## InBiO2 (space group R-3m)
optB86b-vdW results
ΔHf: -1.37 eV per atom

## CuSbSn (space group Pmn2₁)
PBEsol results
average volume per atom: 22.2 Å³ per atom

## Au₂Cs₂Se₅Te (space group C2)
PET-OMat-S (machine-learned potential) results
ω_max(Γ) of the simulation cell: 230.0 cm-1
enthalpy of mixing ΔH_mix from the C2/c end members CsAuSe₃ and CsAuTe₃: -7.67 meV per atom

## scandium aluminate (space group R3c)
PBEsol results
remark: doubtful
electron effective mass m*: 2.73 m₀